First-principles data

Crystal; Space group; Theory; Remark; Result
TaNbWRu3; Pm; PET-OMat-S (machine-learned potential); -; "shear modulus (VRH average) 86.39 GPa; E_Hill 232.5 GPa; VRH Poisson's ratio 0.346; polycrystalline longitudinal sound velocity 5.233 km s⁻¹; transverse elastic wave velocity in the polycrystal 2.541 km s⁻¹; θD^el 339.2 K"
RbK4AuAs2; R-3m; MACE-MPA-0+D3(BJ) (machine-learned potential); -; "shear modulus (VRH average) 6.67 GPa; E_Hill 18.13 GPa; second-order elastic constant C11 37.90 GPa; second-order elastic constant C12 18.02 GPa; second-order elastic constant C13 8.14 GPa; second-order elastic constant C33 47.70 GPa"
Hf2Ti2P; P-3m1; DFT-PBEsol; -; "shear modulus (VRH average) 28.53 GPa; E_Hill 79.02 GPa; second-order elastic constant C11 142.3 GPa; second-order elastic constant C12 112.6 GPa; second-order elastic constant C13 83.98 GPa; second-order elastic constant C33 181.8 GPa"
HfIrCu2; P4/mmm; PET-OMAD-S (machine-learned potential); -; "shear modulus (VRH average) 73.18 GPa; E_Hill 193.5 GPa; second-order elastic constant C11 278.8 GPa; second-order elastic constant C12 178.5 GPa; second-order elastic constant C13 116.6 GPa; second-order elastic constant C33 260.9 GPa"
ordered Sn0.25Ge0.75S0.25Te0.75; Pm; DFT (r2SCAN); -; "shear modulus (VRH average) 19.26 GPa; E_Hill 47.56 GPa; VRH Poisson's ratio 0.234; polycrystalline longitudinal sound velocity 3.163 km s⁻¹; transverse elastic wave velocity in the polycrystal 1.863 km s⁻¹"
Na3Sr2CaAsSb2; Amm2; PET-OMat-S (machine-learned potential); -; "shear modulus (VRH average) 17.72 GPa; E_Hill 44.72 GPa; highest Γ-point phonon frequency of the simulation cell 204.5 cm^-1; energy relative to the composition-weighted average of Na3Sr3AsSb2 and Na3Ca3AsSb2 in their P-62m forms 1.593 meV/atom; VRH Poisson's ratio 0.262; polycrystalline longitudinal sound velocity 3.841 km s⁻¹"
HfTiPdCu; P4mm; PET-OMat-S (machine-learned potential); -; "shear modulus (VRH average) 61.11 GPa; E_Hill 159.0 GPa; second-order elastic constant C11 184.7 GPa; second-order elastic constant C12 110.3 GPa; second-order elastic constant C13 103.1 GPa; second-order elastic constant C33 195.2 GPa"
ScBiSe2Cl2; Cm; MACE-MPA-0+D3(BJ) (machine-learned potential); -; "shear modulus (VRH average) 13.43 GPa; E_Hill 34.47 GPa; highest Γ-point phonon frequency of the simulation cell 295.5 cm^-1; energy relative to the composition-weighted average of BiSeCl and ScSeCl in their P63mc forms -15.79 meV/atom; VRH Poisson's ratio 0.283"
Ti4InGeN2; P-6m2; PET-OMat-S (machine-learned potential); -; "shear modulus (VRH average) 82.96 GPa; E_Hill 208.8 GPa; second-order elastic constant C11 237.3 GPa; second-order elastic constant C12 77.79 GPa; second-order elastic constant C13 107.8 GPa; second-order elastic constant C33 235.2 GPa"
CsSbTe2; R3m; DFT-PBEsol; -; "shear modulus (VRH average) 14.43 GPa; E_Hill 36.89 GPa; second-order elastic constant C11 42.78 GPa; second-order elastic constant C12 17.35 GPa; second-order elastic constant C13 19.99 GPa"
ordered GaSBr0.5I0.5; Pmm2; PET-OMat-S+D3(BJ) (machine-learned potential); -; "shear modulus (VRH average) 16.34 GPa; E_Hill 40.32 GPa; VRH Poisson's ratio 0.234"
Sn2BO3Br; P321; PET-OMAD-S (machine-learned potential); -; "shear modulus (VRH average) 16.73 GPa; E_Hill 43.61 GPa; second-order elastic constant C11 79.10 GPa; second-order elastic constant C12 48.33 GPa; second-order elastic constant C13 17.88 GPa; second-order elastic constant C33 40.68 GPa"
CdWN2; P6_3/mmc; PET-OMAD-S (machine-learned potential); -; "shear modulus (VRH average) 81.57 GPa; E_Hill 217.7 GPa; second-order elastic constant C11 463.8 GPa; second-order elastic constant C12 161.6 GPa; second-order elastic constant C13 102.0 GPa; second-order elastic constant C33 350.0 GPa"
Na2ThBr3Cl3; P31m; vdW-DF2; -; "shear modulus (VRH average) 6.28 GPa; E_Hill 16.25 GPa; highest Γ-point phonon frequency of the simulation cell 247.9 cm^-1; energy relative to the composition-weighted average of Na2ThBr6 and Na2ThCl6 in their P-31m forms 1.315 meV/atom; VRH Poisson's ratio 0.293"
CoIrAg; I4mm; PET-OMat-S (machine-learned potential); -; "shear modulus (VRH average) 68.93 GPa; E_Hill 178.8 GPa; second-order elastic constant C11 272.7 GPa; second-order elastic constant C12 60.37 GPa; second-order elastic constant C13 117.1 GPa; second-order elastic constant C33 188.4 GPa"
MgZn2SeTeS; Cm; DFT-PBEsol; -; "shear modulus (VRH average) 21.52 GPa; E_Hill 57.19 GPa; VRH Poisson's ratio 0.329; polycrystalline longitudinal sound velocity 4.332 km s⁻¹; transverse elastic wave velocity in the polycrystal 2.188 km s⁻¹"
TaRhNi2; P4/mmm; SevenNet-l3i5 (machine-learned potential); -; "shear modulus (VRH average) 65.62 GPa; E_Hill 180.3 GPa; second-order elastic constant C11 329.4 GPa; second-order elastic constant C12 209.3 GPa; second-order elastic constant C13 196.7 GPa; second-order elastic constant C33 289.3 GPa"
Mg5CdTe3Se3; Pmm2; DFT-PBEsol; -; "shear modulus (VRH average) 34.38 GPa; E_Hill 85.75 GPa; highest Γ-point phonon frequency of the simulation cell 267.8 cm^-1; VRH Poisson's ratio 0.247; polycrystalline longitudinal sound velocity 4.496 km s⁻¹; transverse elastic wave velocity in the polycrystal 2.606 km s⁻¹"
CsRbGeBr4; I4mm; MACE-MPA-0+D3(BJ) (machine-learned potential); -; "shear modulus (VRH average) 7.30 GPa; E_Hill 19.06 GPa; second-order elastic constant C11 38.79 GPa; second-order elastic constant C12 5.05 GPa; second-order elastic constant C13 6.53 GPa; second-order elastic constant C33 33.38 GPa"
CuAl4; R-3m; SevenNet-l3i5 (machine-learned potential); -; "shear modulus (VRH average) 27.71 GPa; E_Hill 75.50 GPa; second-order elastic constant C11 128.4 GPa; second-order elastic constant C12 73.66 GPa; second-order elastic constant C13 73.79 GPa; second-order elastic constant C33 122.2 GPa"
Be2CdZn2Te5; R3m; SevenNet-l3i5 (machine-learned potential); -; "shear modulus (VRH average) 18.86 GPa; E_Hill 49.53 GPa; second-order elastic constant C11 72.07 GPa; second-order elastic constant C12 31.85 GPa; second-order elastic constant C13 26.24 GPa; second-order elastic constant C33 85.12 GPa"
ordered Sn0.5Si1.5GeC; Pmm2; SevenNet-0 (machine-learned potential); doubtful: it relaxed to a cell whose proportions differ from the given one's by over 8%; "shear modulus (VRH average) 31.43 GPa; E_Hill 84.70 GPa; VRH Poisson's ratio 0.347; polycrystalline longitudinal sound velocity 5.327 km s⁻¹; transverse elastic wave velocity in the polycrystal 2.576 km s⁻¹; θD^el 339.9 K"
WPt5; P-62m; SevenNet-0 (machine-learned potential); -; "shear modulus (VRH average) 56.67 GPa; E_Hill 158.8 GPa; second-order elastic constant C11 355.1 GPa; second-order elastic constant C12 236.3 GPa; second-order elastic constant C13 211.5 GPa; second-order elastic constant C33 373.4 GPa"
BaRhCoP2; I-4m2; SevenNet-0 (machine-learned potential); -; "shear modulus (VRH average) 24.04 GPa; E_Hill 64.74 GPa; second-order elastic constant C11 123.6 GPa; second-order elastic constant C12 58.92 GPa; second-order elastic constant C13 49.65 GPa; second-order elastic constant C33 84.00 GPa"
NaCd2InS4; I-42m; PET-MAD-S 1.6 (machine-learned potential); -; "shear modulus (VRH average) 11.93 GPa; E_Hill 33.07 GPa; second-order elastic constant C11 61.61 GPa; second-order elastic constant C12 43.76 GPa; second-order elastic constant C13 44.84 GPa; second-order elastic constant C33 50.58 GPa"
GaAl3P2Bi2; R3m; SevenNet-0 (machine-learned potential); -; "shear modulus (VRH average) 17.41 GPa; E_Hill 46.26 GPa; second-order elastic constant C11 66.95 GPa; second-order elastic constant C12 29.59 GPa; second-order elastic constant C13 34.06 GPa; second-order elastic constant C33 78.04 GPa"
BiSb3Te4S2; Pm; MACE-MPA-0+D3(BJ) (machine-learned potential); -; "shear modulus (VRH average) 17.99 GPa; E_Hill 45.18 GPa; highest Γ-point phonon frequency of the simulation cell 223.9 cm^-1; energy relative to the composition-weighted average of Bi2Te2S and Sb2Te2S in their R-3m forms 0.966 meV/atom; VRH Poisson's ratio 0.256"
In2SbBi; I-42d; DFT (r2SCAN); -; "shear modulus (VRH average) 19.58 GPa; E_Hill 50.42 GPa; second-order elastic constant C11 56.83 GPa; second-order elastic constant C12 30.82 GPa; second-order elastic constant C13 30.96 GPa; second-order elastic constant C33 56.67 GPa"
Sr5Bi2O2; P4/mmm; MACE-MPA-0 (machine-learned potential); -; "shear modulus (VRH average) 24.49 GPa; E_Hill 61.76 GPa; second-order elastic constant C11 63.29 GPa; second-order elastic constant C12 40.84 GPa; second-order elastic constant C13 22.73 GPa; second-order elastic constant C33 88.67 GPa"
ordered Sr0.5Ca0.5HfO3; Imm2; MACE-MPA-0 (machine-learned potential); -; "shear modulus (VRH average) 87.09 GPa; E_Hill 221.1 GPa; VRH Poisson's ratio 0.270; polycrystalline longitudinal sound velocity 6.223 km s⁻¹; transverse elastic wave velocity in the polycrystal 3.495 km s⁻¹; θD^el 486.0 K"
CuAgGa4As2Te4; C222; DFT-PBEsol; -; "shear modulus (VRH average) 24.76 GPa; E_Hill 64.85 GPa; highest Γ-point phonon frequency of the simulation cell 243.0 cm^-1; energy relative to the composition-weighted average of CuGa2AsTe2 and AgGa2AsTe2 in their I-4m2 forms 4.939 meV/atom; VRH Poisson's ratio 0.310; polycrystalline longitudinal sound velocity 3.925 km s⁻¹"
Zn7S2Te5; R3m; Stillinger-Weber (force field); -; "shear modulus (VRH average) 30.26 GPa; E_Hill 80.42 GPa; second-order elastic constant C11 136.9 GPa; second-order elastic constant C12 67.30 GPa; second-order elastic constant C13 49.51 GPa; second-order elastic constant C33 108.4 GPa"